Ag2CdSiSe3S [Cm]
functional: ensemble Monte Carlo (on r2SCAN's valleys corrected by HSE06)
remark: with imaginary phonons left out
fall of the electrons' velocity between the field of its maximum and twice that field: 29 %
maximum drift velocity of electrons: 1.664 10⁷ cm/s
field at which electrons reach 90% of their maximum velocity: 25 kV/cm
electron mobility along the field by Monte Carlo: 700 cm²/(V s)
field at the electrons' peak velocity: 34 kV/cm
mean energy of electrons at 100 kV/cm: 0.810 eV